NaLi2Cu2O4 in C2/m
functional: r²SCAN
largest local spin moment inside an integration sphere: 0.61 Bohr magnetons

MnScInS3 in Cmcm
functional: r²SCAN
largest local spin moment inside an integration sphere: 3.96 Bohr magnetons

TlUO3 in Pm-3m
functional: r²SCAN+U
largest local spin moment inside an integration sphere: 0.94 Bohr magnetons

LiTiCl4 in P2/m
functional: r²SCAN+U+rVV10
largest local spin moment inside an integration sphere: 0.81 Bohr magnetons

Ag5F7 in P-1
functional: r²SCAN
largest local spin moment inside an integration sphere: 0.45 Bohr magnetons

Tl3YU2Se6 in C2/m
functional: r²SCAN+rVV10
largest local spin moment inside an integration sphere: 2.61 Bohr magnetons

Y4FeIn in C2/c
functional: r²SCAN
largest local spin moment inside an integration sphere: 2.48 Bohr magnetons

KFe2Mo2O10H3 in C2/m
functional: r²SCAN+U
largest local spin moment inside an integration sphere: 3.44 Bohr magnetons
mean spin-splitting energy over the uppermost 1 eV of the occupied bands: 0.041 eV
splitting between spin-up and spin-down bands averaged over the bottom 1 eV of empty states: 0.042 eV
relative energy of the lowest-lying non-altermagnetic spin structure (lowest altermagnet taken as zero): 0.0 meV per magnetic atom

G-phase Ti6Co16Si7
functional: r²SCAN
largest local spin moment inside an integration sphere: 1.14 Bohr magnetons
relative energy of the lowest-lying non-altermagnetic spin structure (lowest altermagnet taken as zero): -59 meV per magnetic atom

Ra2NbF8 in Cm
functional: r²SCAN
largest local spin moment inside an integration sphere: 0.49 Bohr magnetons

CoNiZnAl in F-43m
functional: r²SCAN
largest local spin moment inside an integration sphere: 1.21 Bohr magnetons

CoPt2 in P-3m1
functional: r²SCAN
largest local spin moment inside an integration sphere: 2.19 Bohr magnetons

Mn3S4 in P-1
functional: r²SCAN
largest local spin moment inside an integration sphere: 4.18 Bohr magnetons

Ba2Co2PaO6 in R-3m
functional: r²SCAN+U
largest local spin moment inside an integration sphere: 2.15 Bohr magnetons

NiFeSnO4 in Imma
functional: r²SCAN+U
largest local spin moment inside an integration sphere: 3.33 Bohr magnetons
relative energy of the lowest-lying non-altermagnetic spin structure (lowest altermagnet taken as zero): -13 meV per magnetic atom

CsLiPuSe3 in Cmcm
functional: r²SCAN+rVV10
largest local spin moment inside an integration sphere: 4.19 Bohr magnetons
relative energy of the lowest-lying non-altermagnetic spin structure (lowest altermagnet taken as zero): -12 meV per magnetic atom